Computed values

| Formula | Space group | Case | Method | Remark | Surface formation energy [J m-2] |
|---|---|---|---|---|---|
| ZrTiC2 | R-3m | (11-20) surface, 9.5 Å film | HSE | doubtful: it includes the strain energy of another functional's geometry | 3.53 |
| Ti₄WGe₃(101) surface | I4/mcm, no. 140 | 9.0 Å film | HSE12s | doubtful: it includes the strain energy of another functional's geometry | 2.10 |